Calculated properties

hexagonal TiHfGe₂ in P6̄m2 / DFT-PBE / heat of formation -0.38 eV/atom
monoclinic LaAs₃O₈ in Cm / DFT-PBEsol / electron effective mass 1.35 m₀